α2-Ti3Al (0001) on a trigonal Ho2O2Se (0001) substrate
functional: r²SCAN+rVV10 with HSE06 band edges
remark: this method failed a lab check: a barrier's change between two metals on one substrate; 4f levels left out
n-type Schottky barrier height: 0.629 eV
p-type Schottky barrier height: 2.33 eV

Pa-3 MgSe2(100) on Pnma GeSe(100)
functional: r²SCAN+rVV10
work of separation: 0.314 J/m²
closest atomic contact across the interface: 3.11 Å
interfacial dipole: 0.0380 eV

YF3 (111) covered by Sn (100)
functional: r²SCAN+rVV10
interfacial spacing d: 2.50 Å

Fm-3m Au(100) on Pm-3m NbO(100)
functional: r²SCAN+rVV10
work of separation: 3.65 J/m²
closest atomic contact across the interface: 2.67 Å
Φ(Au) − Φ(NbO): 1.86 eV